First-principles data

We ran LDA+U on CsH<sub>4</sub>MnO<sub>2</sub>F<sub>4</sub> (C2/c, monoclinic) and found that its maximum atom-resolved spin moment is 3.745 Bohr magnetons.
When Cu replacing Ni (next to 4 C) in CsNiC<sub>2</sub>N<sub>2</sub>Cl (I4/mmm, tetragonal) (1 of 4 replaced) is calculated with HSE06, the maximum atom-resolved spin moment is 1.598 Bohr magnetons.
When Zr replacing Ac in AcScO<sub>3</sub> (Imma, orthorhombic) (1 of 8 replaced) is calculated with HISS (remark: doubtful: differences from other cells or methods may come from unequal k-meshes, smearings or other settings), the maximum atom-resolved spin moment is 0.511 Bohr magnetons.
When a (110)-oriented surface of β-cobalt pyroarsenate (C2/m, monoclinic) (14.9 Å thick layer) is calculated with HISS, the maximum atom-resolved spin moment is 2.754 Bohr magnetons.
When MgV<sub>2</sub>Cl<sub>6</sub> (C2/m, monoclinic) is calculated with HSE12 (remark: not the ground state), the maximum atom-resolved spin moment is 2.651 Bohr magnetons.
We ran PBEsol on As replacing Sn in Sn<sub>2</sub>TiO<sub>4</sub> (P4<sub>2</sub>/mbc, tetragonal) (1 of 8 replaced) and found that its maximum atom-resolved spin moment is 0.234 Bohr magnetons.
We ran WC on NaFeGe<sub>2</sub>O<sub>6</sub> (C2/c, monoclinic) (remark: not the ground state) and found that its maximum atom-resolved spin moment is 4.064 Bohr magnetons. In the lab, it shows an ordered moment of 2.55 μB (monoclinic pyroxene, for Fe, 1.6 K, incommensurate helical model, not yet saturated, neutron powder diffraction).
We ran PBEsol on BaInCrF<sub>6</sub> (P3m1, trigonal) and found that its maximum atom-resolved spin moment is 2.486 Bohr magnetons.
We ran PBEsol on a (101)-oriented surface of ordered FeGa<sub>0.2</sub>Al<sub>0.8</sub> (P4/mmm, tetragonal) (8.4 Å thick layer) and found that its maximum atom-resolved spin moment is 2.697 Bohr magnetons, its density of states within about 0.2 eV of the Fermi energy is 0.783 states/eV per atom and its spin polarization near E<sub>F</sub> is -17.14 %.
We ran HSEsol on Mg<sub>2</sub>VO<sub>4</sub> (Fd-3m, cubic) and found that its maximum atom-resolved spin moment is 0.802 Bohr magnetons.
We ran r2SCAN on a neutral O vacancy (site 1 of 6) in HfTi<sub>2</sub>O<sub>6</sub> (P1, triclinic) (36-atom simulation cell) and found that its maximum atom-resolved spin moment is 0.491 Bohr magnetons.
When Sb replacing Pb in HPb<sub>2</sub>PF<sub>10</sub> (P-1, triclinic) (1 of 4 replaced) is calculated with r²SCAN+rVV10 (remark: doubtful: differences from other cells or methods may come from unequal k-meshes, smearings or other settings), the maximum atom-resolved spin moment is 0.194 Bohr magnetons.
When a neutral N interstitial in Ca3InN3 (Cmcm) (28-atom cell) is calculated with r2SCAN (remark: doubtful: the result may have an error that comes from the set-up or the analysis), the maximum atom-resolved spin moment is 0.102 Bohr magnetons.
When BeLa3CrS7 (P63) is calculated with LDA (remark: not the ground state), the maximum atom-resolved spin moment is 2.631 Bohr magnetons.
When a (100)-oriented surface of WCoPt<sub>2</sub> (I4/mmm, tetragonal) (5.7 Å thick layer) is calculated with r²SCAN+rVV10, the maximum atom-resolved spin moment is 2.026 Bohr magnetons.
We ran HISS on a (11-20)-oriented surface of Co<sub>3</sub>NiCu<sub>2</sub> (P-6m2, hexagonal) (3.7 Å thick layer) (remark: doubtful: the run may have ended in a false, metastable or unconverged electronic or spin state) and found that its maximum atom-resolved spin moment is 2.387 Bohr magnetons.